First-principles data

1. orthorhombic ordered ScGa$_{0.5}$Al$_{1.5}$ (space group Pmm2): r2SCAN absorptive part of the interband relative permittivity at 3 eV 18, absorptive part of the interband relative permittivity at 5 eV 9.3